Simulation summary

1. CaIrGe$_{2}$ [#63]: DFT (r2SCAN) volume-normalized absorption cross section of a small nanosphere in water (400–700 nm) 18 μm²/μm³, volume-normalized absorption cross section of a small nanosphere in water (700–1350 nm) 8.0 μm²/μm³